formula & symmetry & system & theory & remark & result \\
\hline
SiMe4 adsorbed on bare NiSi(010), in the setting Pnma, whose b is the shortest axis & - & molecularly adsorbed at 0.89 per nm² & r2SCAN+rVV10 & the thin slab distorts; the surface is metastable, as it has a lower form & energy cost of deforming the surface to its adsorbed geometry 0.04 eV; adsorbate distortion energy 0.02 eV; adsorbate-slab interaction energy, excluding deformation energies -0.58 eV; ΔE$_c$,nl on adsorption (nonlocal dispersion term) -0.36 eV \\
Si2N2O & Cmc21 & vacancy of Si, charge 0 & DFT-r2SCAN & such values missed their lab check & initial-state N 1s BE shift vs. pristine bulk (one atom, 1.0 Å from defect center) 4.76 eV; initial-state N 1s BE shift vs. pristine bulk (one atom, 1.9 Å from defect center) 2.56 eV; initial-state N 1s BE shift vs. pristine bulk (one atom, 2.0 Å from defect center) 2.72 eV; initial-state O 1s BE shift vs. pristine bulk (one atom, 2.5 Å from defect center) -3.03 eV; initial-state N 1s BE shift vs. pristine bulk (one atom, 2.7 Å from defect center) 0.34 eV; initial-state O 1s BE shift vs. pristine bulk (one atom, 2.7 Å from defect center) 0.07 eV \\
amorphous InGaZnO$_4$ with a low mass density of 4.75 g cm⁻³ & - & O atom (bonded to 2 In and 1 Ga; 3.01 Å from the defect) at an O vacancy (charge 0; the missing O was bonded to 2 In and 1 Ga; nearest metals Ga at 1.6 Å, In at 1.8 Å, In at 2.4 Å, Ga at 3.4 Å and In at 3.6 Å) & DFT-r2SCAN & such values missed their lab check; a learned potential made the glass & ¹⁷O quadrupolar coupling constant C_Q 4.77 MHz; η$_Q$ 0.73 \\
gas-phase reaction Hf(NMe2)2(OiPr)2 → Hf(NMe2)2(OiPr) + OiPr & - & - & a collision-limit estimate on CCSD(T)//PBE0-D3(BJ) & not checked against measurements & log10 k$_∞$ (s⁻¹), upper bound, 200 °C -37.7; log10 k$_∞$ (s⁻¹), upper bound, 300 °C -27.7; log10 k$_∞$ (s⁻¹), upper bound, 400 °C -20.7 \\
GaAs & No. 216 & As-site Sn at the (111) ISF, in the q = -1 charge state & HSE06 on r2SCAN geometries (VASP) & not checked against measurements; uncertain by about 0.005 eV from the potential step across the fault & dopant segregation energy at the site closest to the fault plane, taken from the side of the polar fault with the lower dopant energy, negative values meaning segregation is favored -0.015 eV \\
vapor-phase elimination of atomic I from GeFI to give GeF & - & - & ωB97M-V//ωB97X-D3(BJ) & not checked against measurements & D_0 2.77 eV \\
reaction TiCpCl* → TiCl* + (Cp)* on Si-terminated C49-TiSi2(021) (axes a < c < b) & - & - & optB88-vdW//rev-vdW-DF2 & the same calculation in rev-vdW-DF2 missed its lab check; the surface itself rearranges; the barrier may be far too high, as the path may not begin at the reactant's lowest pose; DFT didn't follow the whole path & transition-state energy relative to the adsorbed reactant 1.45 eV \\
Mo(110)/m-HfO$_2$(010)/Mo(110) MIM structure with 5.6 added oxygen atoms per nm² & - & O atom (bonded to 2 Hf at 2.01 to 2.16 Å and 1 Mo at 2.14 Å; 2.1 Å into the monoclinic HfO2(010) from the electrode's outer plane) in a stack & DFT-r2SCAN & one small model of the interface & ground-state Bader charge of O -1.28 e; number of screening electrons drawn onto the core-hole atom in states within roughly 1 eV of the Fermi energy -0.03 \\
amorphous In-Ga-Zn-O (In:Ga:Zn = 3:1:1) & - & O atom (bonded to 3 In; 3.43 Å from the defect) at interstitial H (charge -1; as a hydroxyl; nearest metals In at 2.5 Å, In at 2.6 Å, In at 2.7 Å, Zn at 2.8 Å and In at 2.8 Å) & DFT-r2SCAN & not checked against measurements; a learned potential made the glass; metals trap two of the electrons, and in HSE06 such forms are almost never as stable as charge +1; includes a lasting rearrangement of the glass; without the cell's charged background, about 0.2 eV higher per unit of positive charge; with the core hole its sign may differ & O 1s binding energy shift in the initial-state approximation, relative to the O mean in the pristine film -0.87 eV; defect-induced initial-state shift in the O 1s binding energy of the same atom -0.05 eV \\
an isolated pair of neutral Li and Pt atoms & - & lowest electronic state found, the interaction energy over the bare nuclei's repulsion & scalar-relativistic r2SCAN & not checked against measurements; lacks spin-orbit coupling, which matters here & φ(r = 1.3 Å) 0.00206; φ(r = 1.4 Å) 0.00115; φ(r = 1.5 Å) 0.000487; φ(r = 1.6 Å) -3.86e-05; φ(r = 1.8 Å) -0.00104 \\
CH3N(CH)CH2 adsorbed on Al/Rh-terminated RhAl(110) & - & - & rev-vdW-DF2 & - & net adsorbate charge (Bader partitioning of the electron density) -0.14 e; adsorbate-induced work function change, one adsorbate per 1.01 nm² -1.15 eV; harmonic ν$_{max}$ of the adsorbate 3046 1/cm \\
vacancy of S in free-standing monolayer MoSSe (Janus 2H) & - & - & r2SCAN+rVV10 & - & lowest-energy charge state for a mid-gap Fermi level 0.00 e \\